Within r2SCAN, a neutral Al vacancy (site 1 of 2) in Sc3Ga3Al2N8 in P-4 (32-atom cell) (remark: doubtful: the cell, or its vacuum, may be too small for this result) is found to have a theoretical maximum bandgap in the neighbourhood of the Fermi energy of 1.930 eV. Within MGGAC, the (101) surface of CrPt5 in P4/mmm (10.6 Å film) is found to have a mean density of states in a window of roughly ±0.2 eV centred on EF of 0.987 states/eV per atom, a DOS spin polarization near EF of 30.48 % and a maximum local spin moment of 3.457 μB. the Ca2NiCuSn4 (010) surface in Amm2 (thickness t = 8.7 Å) was studied in PET-OMat-S (machine-learned potential), where its surface energy γ equals 0.59 J/m2. Within r2SCAN, a neutral Pd vacancy (site 5 of 5) in ZrPd14In in P4/mmm (32-atom cell, from the pure elements) is found to have a defect formation energy of 1.38 eV. Within HISS, substitutional silver on the nickel site in infinite-layer LaNiO2 (substituted fraction x = 1/8) is found to have a mean density of states in a window of roughly ±0.4 eV centred on EF of 0.024 states/eV per atom, a DOS spin polarization near EF of 35.19 %, a total spin moment per cell of 6.984 μB and a maximum local spin moment of 1.108 μB. the Mg2Cd2S3Te (11-20) surface in P3m1 (thickness t = 8.4 Å) was studied in r2SCAN+D3(BJ), where its ionization energy equals 5.77 eV. Mg6TeSe5 in C2/m was studied in vdW-DF-cx, where its theoretical bandgap equals 1.49 eV. the α-PbO2 (010) surface in Pbcn (thickness t = 5.9 Å) was studied in HSE12s, where its EA equals 7.15 eV. A (010) film of IrAsTe (about 12 Å thick, with Se for the outermost Te) was studied in OFR2, where its EA equals 4.51 eV. Within HSE06, substitutional chlorine on the sulfur site (site 5 of 5) in Cd4Zn4S5Te3 in P3m1 (substituted fraction x = 1/15) is found to have a theoretical maximum bandgap in the neighbourhood of the Fermi energy of 0.265 eV and a theoretical E_gap (HOMO-LUMO) of 0.000 eV. Within HSE06, the (010) surface of BaSr2FeO5 in Immm (5.8 Å film) is found to have a maximum local spin moment of 3.190 μB. Fe4NiAl3 in Cmmm was studied in PBEsol, where its net magnetization equals 0.16 μB per atom.